Simulation summary

formula; system; method; remark; Fermi level above the valence band edge [eV]; rise of the absorption edge [eV]; optical effective mass of the electrons [m_e]; unscreened plasma energy [eV]
In₂O₃:Ge (Ia-3, [Ge] = 4.8×10²⁰ cm⁻³, 1.56% of In sites); ordered array of neutral impurities, 6 nearest-neighbor O, pure host's r2SCAN lattice, local symmetry -3, spin-orbit coupling neglected; DFT-r2SCAN; "the same calculation in HSE06 missed its lab check; another form is close in energy, and other methods may prefer it"; 2.441; 0.803; 0.329; 1.41